Computed values

- orthorhombic Zr6Ir5Cu [Immm]: r2SCAN computed band gap 0.00 eV
- monoclinic Ca4MgNi3Si8O24 [C2]: r2SCAN+U largest spin moment within a sphere 1.73 μB
- orthorhombic silicon monoselenide [Imma]: r2SCAN+rVV10 (remark: elastically unstable) elastic constant (C11) 144 GPa, elastic constant (C12) 0.2 GPa, elastic constant (C13) 14.7 GPa, elastic constant (C22) 95.2 GPa, elastic constant (C23) 2.2 GPa, elastic constant (C33) 27.0 GPa
- hexagonal FrCrF4 [P-62m]: r2SCAN+U nearest neighbours (Cr–F) 1.86 Å, nearest neighbours (Fr–F) 3.20 Å
- rhombohedral CaMn(SeO4)2 [R-3]: r2SCAN+U effective density of valence states at 300 K 4.5e+20 per cm³, distance to the next valence band of its spin 0.05 eV, distance to the valence top of the other spin 1.48 eV
- C4H6MnO5 [Pna21]: r2SCAN+U+rVV10 Neel temperature 14 K, mean field temperature 25 K, Curie Weiss temperature -26 K, magnon bandwidth 2.6 meV, fastest magnon speed 1.4 km/s, slowest magnon speed 0.79 km/s
- monoclinic LaIrSi [P21/c]: r2SCAN permittivity at 633 nm (ε1) 8.6, permittivity at 633 nm (ε2) 18
- Nb4CuSi [P4/mcc]: r2SCAN permittivity at 633 nm (ε1) 1.9, permittivity at 633 nm (ε2) 33
- NbRh5Ga4 [P4/mmm]: r2SCAN plasma frequency 4.45 eV, rms Fermi velocity 5.68 ×10⁵ m/s, resistivity times mean free path 16.3 ×10⁻¹⁶ Ω m², lowest plasma frequency 3.96 eV, highest plasma frequency 4.67 eV, resistivity times mean free path along best axis 14.8 ×10⁻¹⁶ Ω m²
- La2MnIr3 [R-3m]: r2SCAN states at Fermi level with spin-orbit coupling 0.65 per eV per atom, cohesive energy with spin-orbit coupling 5.72 eV/atom
- Pd4SnGe [Pnma]: r2SCAN plasma frequency 4.29 eV, rms Fermi velocity 7.49 ×10⁵ m/s, resistivity times mean free path 21.0 ×10⁻¹⁶ Ω m², lowest plasma frequency 3.97 eV, highest plasma frequency 4.82 eV, resistivity times mean free path along best axis 16.5 ×10⁻¹⁶ Ω m²
- orthorhombic AgAu2 [Pnma]: r2SCAN nearest neighbours (Ag–Au) 2.90 Å, nearest neighbours (Au–Au) 2.90 Å